Calculated properties

- SnCuPdSc in F-43m: DFT-r2SCAN spectral position of the reflectivity minimum 480 nm, reflectance R(λ_dip) 35 %
- PdSrP in I41md: DFT-r2SCAN spectral position of the reflectivity minimum 410 nm, reflectance R(λ_dip) 30 %
- Zn2Ir2BaB in P4/mmm: DFT-r2SCAN spectral position of the reflectivity minimum 660 nm, reflectance R(λ_dip) 39 %
- YIrGe in P4/nmm: DFT-r2SCAN spectral position of the reflectivity minimum 740 nm, reflectance R(λ_dip) 39 %
- InPtCa2 in Amm2: DFT-r2SCAN spectral position of the reflectivity minimum 610 nm, reflectance R(λ_dip) 44 %
- RhLa in P63/mmc: DFT-r2SCAN spectral position of the reflectivity minimum 610 nm, reflectance R(λ_dip) 44 %
- AuRuZr2 in P4/mmm: DFT-r2SCAN spectral position of the reflectivity minimum 440 nm, reflectance R(λ_dip) 42 %
- Al2Cu2PdNiTi2 in P-4m2: DFT-r2SCAN spectral position of the reflectivity minimum 420 nm, reflectance R(λ_dip) 40 %
- La2MgPd4Si3 in P-4m2: DFT-r2SCAN spectral position of the reflectivity minimum 400 nm, reflectance R(λ_dip) 31 %
- AlCuRu in Cmmm: DFT-r2SCAN spectral position of the reflectivity minimum 740 nm, reflectance R(λ_dip) 53 %
- RhMgNa2O4 in P2/m: DFT-r2SCAN spectral position of the reflectivity minimum 560 nm, reflectance R(λ_dip) 13 %
- Sn2In3IrLa3 in P-62m: DFT-r2SCAN spectral position of the reflectivity minimum 610 nm, reflectance R(λ_dip) 48 %